Relaxed structures from a DFT study of the aqueous equilibrium [Ba(C2O4)(H2O)8] ⇌ [Ba(C2O4)(OH)(H2O)6]⁻ + H2O + H⁺; ligand, in any protonation state: oxalate

They can include metastable forms and fragments. Learned potentials proposed many of the starting structures.

A dissolved species (1 Ba, 2 C, 13 H and 11 O atoms, charge -1, singlet), relaxed in B3LYP-D4 in a continuum of water:
27
pbc="F F F"
Ba 0.389 -0.777 -0.02
O 1.379 1.825 0.172
C 0.681 2.779 -0.274
O 0.583 3.107 -1.485
C -0.167 3.56 0.759
O -1.059 2.881 1.363
O 0.073 4.774 0.928
O -1.996 0.804 -0.213
O 0.675 0.541 -2.556
O 3.183 -0.905 -0.146
O 0.77 -3.21 1.011
O -1.662 -2.518 1.367
O -0.162 0.469 2.491
O -0.773 -2.303 -2.069
H -2.814 0.42 0.135
H -1.807 1.581 0.368
H 0.687 1.504 -2.333
H 0.001 0.449 -3.247
H 3.762 -0.192 -0.458
H 3.739 -1.698 -0.135
H 1.274 -3.53 1.772
H -0.737 -2.96 1.314
H -2.245 -3.062 0.818
H -0.483 1.355 2.204
H -0.868 0.114 3.05
H -1.101 -1.921 -2.897
H -1.322 -3.088 -1.92

A dissolved species with 12 outer waters (1 Ba, 2 C, 37 H and 23 O atoms, charge -1, singlet), relaxed in B3LYP-D4 in a continuum of water:
63
pbc="F F F"
Ba 0.258 -0.541 0.37
O 1.456 1.909 0.824
C 0.841 2.966 0.521
O 0.745 3.446 -0.642
C 0.085 3.669 1.667
O -0.976 3.079 2.042
O 0.547 4.723 2.153
O -1.967 1.223 0.177
O 0.457 1.062 -2.058
O 2.677 -1.548 -0.72
O 0.71 -2.865 1.856
O -1.817 -2.432 1.287
O -0.544 0.399 2.967
O -0.65 -1.992 -1.886
H -2.858 0.914 0.46
H -1.743 1.938 0.813
H 0.527 1.988 -1.735
H -0.413 0.965 -2.505
H 2.45 -2.006 -1.56
H 3.006 -2.242 -0.094
H 0.712 -2.932 2.822
H -2.1 -3.06 0.593
H -0.92 -2.767 1.597
H -0.715 1.347 2.788
H -1.424 0.014 3.171
H 0.13 -2.222 -2.443
H -1.091 -2.842 -1.65
O -3.024 -0.923 3.118
H -3.4 -1.397 3.875
H -2.665 -1.615 2.502
O 0.338 -5.125 0.529
H 0.507 -4.293 1.074
H 1.129 -5.232 -0.02
O 2.443 0.252 -3.763
H 1.712 0.616 -3.205
H 3.229 0.328 -3.176
O 4.381 0.342 -1.732
H 3.858 -0.365 -1.278
H 5.244 -0.06 -1.913
O 3.245 -3.268 1.285
H 3.347 -4.205 1.062
H 2.273 -3.158 1.548
O 2.024 6.547 0.663
H 1.599 5.871 1.238
H 1.453 6.529 -0.133
O -1.805 -4.253 -0.858
H -1.031 -4.695 -0.415
H -2.317 -4.953 -1.288
O -2.453 3.973 4.157
H -1.909 3.677 3.384
H -3.232 3.399 4.141
O 1.74 -2.301 -3.218
H 2.045 -2.957 -3.862
H 2.022 -1.409 -3.561
O 0.089 5.983 -1.354
H 0.327 6.038 -2.291
H 0.262 5.041 -1.101
O -1.922 0.107 -3.126
H -1.942 -0.02 -4.086
H -1.572 -0.741 -2.76
O -4.43 0.414 1.177
H -4.891 -0.248 0.64
H -4.053 -0.091 1.936

A dissolved species with 12 outer waters (1 Ba, 2 C, 33 H and 21 O atoms, charge -1, singlet), relaxed in B3LYP-D4 in a continuum of water:
57
pbc="F F F"
Ba -0.701 -0.272 -0.045
O 0.961 -2.264 0.814
C 2.163 -2.088 1.144
O 3.004 -2.984 1.386
C 2.649 -0.594 1.255
O 1.837 0.294 0.877
O 3.803 -0.387 1.704
O -2.566 -0.59 2.06
O 0.531 0.343 -2.503
O -1.234 -2.537 -1.681
O -3.165 0.314 -1.109
O -0.83 2.555 0.067
H -3.325 0.296 -2.063
H -3.346 -0.958 1.587
H -0.559 -3.232 -1.64
H -0.006 -0.065 -3.223
H -1.791 2.779 0.059
H -2.099 -2.995 -1.494
H 0.499 1.323 -2.626
H -0.408 3.116 0.764
H -2.868 0.3 2.366
O 0.581 4.001 1.911
H 0.567 4.952 1.728
H 1.439 3.673 1.529
O -1.059 -1.233 -4.118
H -1.215 -1.772 -3.306
H -1.924 -0.855 -4.337
O 2.194 -5.551 0.928
H 2.482 -4.618 1.104
H 2.977 -6.089 1.113
O -3.614 -3.645 -1.06
H -4.169 -3.813 -1.837
H -4.035 -2.869 -0.601
O 4.95 2.034 2.204
H 5.796 2.038 1.733
H 4.554 1.145 2.013
O -3.551 2.565 0.004
H -4.174 3.132 -0.472
H -3.475 1.671 -0.519
O 2.718 2.87 0.725
H 3.56 2.803 1.225
H 2.388 1.936 0.737
O -3.386 1.983 2.655
H -3.552 2.262 1.719
H -4.252 2.016 3.088
O -4.469 -1.425 0.204
H -5.407 -1.196 0.272
H -4.023 -0.697 -0.389
O 2.963 -0.93 -2.131
H 3.315 -1.149 -3.005
H 2.121 -0.452 -2.314
O 0.364 3.07 -2.35
H -0.108 2.989 -1.484
H -0.27 3.496 -2.946
O 5.777 -1.961 2.79
H 5.023 -1.474 2.38
H 6.366 -1.264 3.114

A dissolved species with 12 outer waters (1 Ba, 2 C, 39 H and 24 O atoms, charge -1, singlet), relaxed in B3LYP-D4 in a continuum of water:
66
pbc="F F F"
Ba 0.122 0.103 -0.329
O 2.451 1.838 -0.143
C 2.191 3.042 0.132
O 1.683 3.872 -0.671
C 2.489 3.5 1.58
O 1.871 2.867 2.493
O 3.3 4.434 1.745
O -0.583 2.272 1.384
O 0.161 2.222 -2.273
O 1.932 -0.867 -2.29
O -2.224 -1.222 0.882
O -2.738 0.856 -0.523
O 1.483 0.065 2.15
O -1.079 -1.869 -2.108
H -0.848 3.113 0.937
H 0.229 2.511 1.891
H 0.775 2.875 -1.848
H 0.576 1.993 -3.119
H 1.452 -1.114 -3.112
H 2.376 -1.678 -1.947
H -2.58 -1.054 1.766
H -3.208 0.624 -1.337
H -2.674 -0.005 0.025
H 1.723 1.001 2.329
H 0.84 -0.193 2.856
H -0.55 -2.682 -1.945
H -1.996 -2.11 -1.83
O -0.023 -2.581 0.958
H 0.005 -3.218 0.216
H -0.962 -2.208 1.003
O -2.3 1.327 3.28
H -1.687 1.722 2.611
H -3.156 1.305 2.801
O 0.164 -1.17 -4.417
H 0.205 -1.922 -5.026
H -0.464 -1.447 -3.706
O -0.956 4.642 0.04
H -0.015 4.554 -0.222
H -1.458 4.392 -0.77
O 1.45 -3.644 2.951
H 1.487 -4.602 2.816
H 0.813 -3.308 2.267
O -0.514 -0.674 3.89
H -1.233 -0.018 3.712
H -0.319 -0.584 4.835
O 0.536 -4.012 -1.382
H 0.506 -4.956 -1.597
H 1.489 -3.777 -1.272
O 3.028 -2.978 -0.93
H 3.138 -2.617 -0.007
H 3.877 -3.377 -1.168
O -4.477 1.667 1.503
H -3.924 1.453 0.714
H -5.212 1.037 1.466
O -3.518 -2.49 -0.984
H -3.102 -2.07 -0.161
H -3.567 -3.439 -0.796
O 3.607 1.303 -2.631
H 3.098 0.463 -2.679
H 3.269 1.666 -1.785
O 3.268 -2.012 1.594
H 2.782 -2.689 2.119
H 2.738 -1.197 1.756
O -2.187 3.658 -2.277
H -2.181 4.294 -3.008
H -1.378 3.109 -2.41

A dissolved species (1 Ba, 2 C, 14 H and 11 O atoms, singlet), relaxed in B3LYP-D4 in a continuum of water:
28
pbc="F F F"
Ba 0.038 -0.509 -0.202
O -0.573 2.151 -0.531
C -0.205 3.071 0.254
O 0.984 3.449 0.429
C -1.303 3.75 1.102
O -1.611 4.932 0.825
O -1.806 3.039 2.023
O 0.882 -2.224 1.837
O -0.803 0.549 2.235
O -2.76 -0.774 -0.233
O 2.16 -2.145 -1.255
O 2.335 1.105 0.078
O -0.581 -3.072 -1.287
O -0.032 -0.123 -2.971
H 0.991 -1.989 2.771
H 1.404 -3.033 1.719
H -1.211 1.459 2.216
H -1.199 0.092 2.99
H -3.257 -1.12 -0.991
H -3.31 -0.055 0.116
H 2.627 -1.859 -2.055
H 2.859 -2.471 -0.667
H 1.99 2.027 0.199
H 3.013 0.986 0.76
H -1.038 -3.8 -0.838
H 0.327 -3.39 -1.433
H -0.011 0.734 -3.424
H 0.09 -0.783 -3.671

A dissolved species (1 Ba, 2 C, 16 H and 12 O atoms, singlet), relaxed in B3LYP-D4 in a continuum of water:
31
pbc="F F F"
Ba -0.012 -0.255 0.187
O 1.391 3.445 -1.919
C 1.769 3.315 -0.721
O 1.336 3.976 0.264
C 2.814 2.22 -0.429
O 2.355 1.075 -0.143
O 4.025 2.536 -0.495
O -0.51 -0.959 2.947
O -0.153 2.138 1.699
O 1.072 -1.596 -2.147
O -2.746 0.361 0.614
O 2.116 -1.848 1.182
O -1.716 -1.485 -1.858
O -0.538 1.436 -2.043
O -0.893 -2.937 0.937
H -0.848 -1.843 2.712
H -1.219 -0.546 3.463
H -1.004 2.523 1.956
H 0.354 2.876 1.288
H 0.174 -1.875 -2.412
H 1.59 -2.413 -2.095
H -3.453 -0.228 0.311
H -3.081 0.751 1.436
H 2.019 -2.779 1.435
H 2.997 -1.791 0.78
H -2.31 -2.232 -1.686
H -2.198 -0.92 -2.482
H -1.418 1.831 -2.13
H 0.09 2.189 -2.123
H -0.27 -3.677 0.859
H -1.736 -3.29 0.613

A dissolved species (1 Ba, 2 C, 12 H and 10 O atoms, singlet), relaxed in B3LYP-D4 in a continuum of water:
25
pbc="F F F"
Ba -0.001 -0.412 -0.052
O 0.663 1.903 -1.613
C 1.041 2.488 -0.558
O 1.646 1.915 0.391
C 0.629 3.959 -0.366
O -0.532 4.127 0.112
O 1.443 4.856 -0.684
O -2.478 -1.066 -1.17
O 0.873 -1.404 -2.517
O -1.741 1.733 0.568
O -0.681 -0.609 2.651
O 2.426 -1.441 0.858
O -0.307 -3.178 0.235
H -3.163 -0.408 -1.367
H -2.598 -1.76 -1.836
H 1.111 -2.324 -2.709
H 1.336 -0.879 -3.188
H -2.18 1.745 1.431
H -1.372 2.651 0.447
H -0.375 -1.314 3.243
H -0.83 0.156 3.228
H 2.676 -2.37 0.979
H 3.238 -0.936 1.017
H -1.154 -3.647 0.261
H 0.33 -3.787 0.638

A dissolved species (1 Ba, 2 C, 10 H and 9 O atoms, singlet), relaxed in B3LYP-D4 in a continuum of water:
22
pbc="F F F"
Ba 0.314 -0.193 -0.112
O -0.912 1.092 1.918
C -1.742 2.035 1.749
O -2.331 2.662 2.654
C -2.048 2.441 0.249
O -1.43 1.791 -0.645
O -2.866 3.363 0.05
O 2.362 1.663 0.222
O 1.168 -1.571 2.155
O 0.684 0.145 -2.858
O 1.289 -2.651 -1.073
O -2.05 -1.654 -0.321
H -2.147 -2.618 -0.362
H 0.415 0.932 -3.357
H 3.158 1.793 -0.317
H 1.751 -2.342 2.218
H 1.435 -3.451 -0.543
H 1.024 -1.286 3.071
H 1.338 -0.297 -3.421
H 2.324 2.437 0.805
H 1.197 -2.969 -1.984
H -2.932 -1.321 -0.097

A dissolved species with 12 outer waters (1 Ba, 2 C, 36 H and 22 O atoms, singlet), relaxed in B3LYP-D4 in a continuum of water:
61
pbc="F F F"
Ba -0.441 -0.47 -0.689
O 0.848 2.832 -2.924
C 0.913 2.775 -1.675
O 1.157 1.734 -0.991
C 0.658 4.078 -0.885
O -0.406 4.101 -0.19
O 1.499 4.994 -0.978
O -3.16 -0.971 -1.099
O -0.34 -1.319 -3.341
O -1.874 1.802 -0.054
O -1.027 -1.415 1.902
O 1.973 -1.598 0.233
O -0.646 -3.382 -0.751
H -3.573 -1.29 -0.27
H -3.269 -1.663 -1.787
H 0.221 -2.123 -3.41
H 0.08 -0.62 -3.908
H -2.359 1.754 0.802
H -1.374 2.656 -0.051
H -0.474 -2.203 2.087
H -0.775 -0.715 2.553
H 2.552 -1.958 -0.484
H 2.553 -1.047 0.818
H -1.536 -3.762 -0.807
H -0.268 -3.699 0.101
O 3.34 -2.662 -1.883
H 3.956 -3.368 -1.635
H 2.573 -3.124 -2.3
O 0.792 0.752 -4.663
H 1.703 0.566 -4.934
H 0.865 1.479 -3.988
O 1.5 1.924 1.751
H 1.375 1.968 0.772
H 1.697 2.845 2.058
O 3.413 0.009 1.903
H 2.76 0.756 1.937
H 3.433 -0.352 2.802
O -0.308 5.722 1.957
H -1.064 5.489 2.516
H -0.414 5.171 1.134
O -0.47 0.853 3.289
H 0.237 1.277 2.734
H -0.157 0.902 4.205
O 2.001 4.441 2.683
H 1.167 4.948 2.514
H 2.104 4.432 3.646
O -3.089 1.359 2.41
H -3.434 0.462 2.216
H -2.212 1.201 2.825
O 1.011 -3.694 -2.901
H 0.924 -4.519 -3.402
H 0.402 -3.771 -2.127
O -2.881 -2.506 -3.4
H -2.702 -3.456 -3.331
H -1.994 -2.09 -3.5
O 0.72 -3.558 1.626
H 1.363 -2.935 1.2
H 1.241 -4.227 2.095
O -3.734 -1.32 1.622
H -2.788 -1.53 1.819
H -4.261 -1.938 2.15

A dissolved species with 12 outer waters (1 Ba, 2 C, 38 H and 23 O atoms, singlet), relaxed in B3LYP-D4 in a continuum of water:
64
pbc="F F F"
Ba 0.254 -0.553 -0.654
O -0.061 2.207 -0.768
C 0.244 2.923 0.22
O 1.407 3.079 0.688
C -0.914 3.623 0.957
O -1.062 4.86 0.783
O -1.634 2.888 1.688
O 1.173 -2.243 1.449
O -0.397 0.416 1.898
O -2.39 -1.166 0.001
O 2.375 -2.17 -1.762
O 2.691 0.776 -0.02
O -0.244 -3.202 -1.636
O -0.044 -0.203 -3.444
H 1.765 -1.654 1.977
H 1.719 -3.006 1.205
H -0.886 1.27 1.914
H -0.758 -0.096 2.653
H -2.937 -1.702 -0.624
H -2.911 -0.364 0.25
H 2.594 -1.756 -2.629
H 3.219 -2.239 -1.291
H 2.354 1.67 0.243
H 3.005 0.362 0.813
H -0.747 -3.88 -1.125
H 0.682 -3.492 -1.695
H 0.849 -0.347 -3.829
H -0.606 -0.931 -3.785
O -1.538 -2.955 1.926
H -1.928 -2.283 1.315
H -0.569 -2.811 1.849
O -1.709 -2.464 -3.783
H -1.678 -3.051 -4.553
H -1.102 -2.866 -3.112
O 0.701 6.247 -0.81
H 1.577 5.894 -0.596
H 0.084 5.735 -0.233
O 2.005 2.148 3.263
H 1.772 2.555 2.397
H 2.712 2.707 3.619
O -3.24 6.042 1.982
H -3.179 6.976 1.733
H -2.456 5.618 1.554
O -1.972 -4.709 -0.164
H -1.945 -5.659 0.022
H -1.839 -4.249 0.7
O -1.56 -1.07 3.977
H -1.627 -1.861 3.394
H -0.939 -1.326 4.675
O 2.658 -0.609 -4.001
H 3.173 0.095 -3.525
H 3.13 -0.78 -4.83
O -3.617 -2.955 -1.702
H -3.091 -2.807 -2.517
H -3.154 -3.686 -1.242
O 3.906 1.218 -2.438
H 3.566 1.027 -1.53
H 4.868 1.115 -2.378
O -3.625 1.191 0.663
H -2.939 1.802 1.014
H -4.289 1.135 1.367
O 2.873 -0.355 2.54
H 2.568 0.517 2.901
H 3.662 -0.592 3.048

A dissolved species with 12 outer waters (1 Ba, 2 C, 40 H and 24 O atoms, singlet), relaxed in B3LYP-D4 in a continuum of water:
67
pbc="F F F"
Ba -0.591 0.271 -0.44
O -1.52 2.754 -1.097
C -0.802 3.788 -1.099
O -1.03 4.842 -1.739
C 0.521 3.716 -0.247
O 0.63 2.722 0.533
O 1.388 4.598 -0.425
O -3.43 0.251 -0.995
O -1.829 -2.083 0.708
O 1.486 1.154 -2.122
O 0.737 -0.466 1.947
O 1.105 -1.993 -0.841
O 2.818 1.277 1.493
O -1.54 1.836 1.971
O -1.218 -0.83 -3.066
H -3.83 0.637 -0.171
H -3.843 -0.621 -1.092
H -1.186 -2.7 1.092
H -2.351 -2.621 0.092
H 2.125 1.829 -1.801
H 2.068 0.504 -2.571
H 1.501 0.157 2.008
H 0.159 -0.3 2.73
H 0.954 -2.792 -0.315
H 1.142 -2.284 -1.783
H 2.184 1.899 1.071
H 3.101 0.648 0.79
H -0.782 2.376 1.658
H -1.255 1.419 2.801
H -1.81 -1.592 -2.968
H -1.789 -0.133 -3.468
O 3.387 -0.685 -3.135
H 3.642 -0.851 -2.205
H 2.693 -1.348 -3.335
O -1.017 -0.25 4.064
H -1.873 -0.578 3.706
H -0.597 -1.037 4.485
O -3.362 -1.075 2.773
H -2.888 -1.52 2.031
H -3.922 -1.757 3.173
O 3.479 2.985 -1.278
H 2.876 3.658 -0.889
H 3.882 2.552 -0.51
O -4.192 1.235 1.423
H -4.105 0.401 1.937
H -3.327 1.668 1.593
O -3.053 1.205 -3.584
H -3.789 0.951 -4.161
H -3.355 0.992 -2.67
O 1.639 -2.928 2.506
H 1.197 -3.578 1.938
H 1.299 -2.039 2.209
O 4.305 -2.568 1.77
H 3.383 -2.783 2.05
H 4.682 -3.411 1.478
O 1.106 -2.242 -3.568
H 0.935 -3.04 -4.09
H 0.283 -1.702 -3.609
O 0.358 -2.495 4.971
H -0.198 -3.248 5.22
H 0.805 -2.77 4.136
O 3.537 -0.813 -0.253
H 2.657 -1.225 -0.42
H 3.947 -1.422 0.404
O -2.642 4.037 -3.913
H -2.12 4.34 -3.136
H -2.768 3.077 -3.767
